ordered AlP0.75As0.25(11-20) surface (#160), 3.9 Å thick layer by HSE06 => E_vac − E_VBM 6.4 eV
B1 sodium iodide(110) surface, 4.5 Å thick layer by PBEsol => E_vac − E_VBM 5.8 eV; vs lab value: NaI (Fm-3m): ionisation energy 7.3 eV (photoemission threshold)